## interstitial hydrogen in amorphous InGaZnO<sub>4</sub> quenched at 270 K/ps, mean over sites
HSE06 + transition-state theory with r2SCAN prefactors results
remark: a learned potential made the glass; not checked against measurements; only 14 of 32 sites gave a value; in r2SCAN it would probably ionise first at some sites; a larger cell would probably lower r2SCAN's barrier at some sites
log10 of the lowest-barrier hop's rate per second (charge -1, from H on metal to a hydroxyl, at 100 °C): -0.1
log10 of the lowest-barrier hop's rate per second (charge -1, from H on metal to a hydroxyl, at 250 °C): 3.7
log10 of the lowest-barrier hop's rate per second (charge -1, from H on metal to a hydroxyl, at 400 °C): 5.9

## alpha-quartz SiO<sub>2</sub> (P3<sub>2</sub>21, #154), defect pair of S on the O site and an O self-interstitial, charge -2
r²SCAN results
remark: such values missed their lab check
initial-state O 1s binding-energy shift from the perfect crystal (one atom 4.4 Å from the defect's centre): -2.23 eV
initial-state O 1s binding-energy shift from the perfect crystal (one atom 4.6 Å from the defect's centre): -1.99 eV
initial-state O 1s binding-energy shift from the perfect crystal (one atom 5.7 Å from the defect's centre): -2.48 eV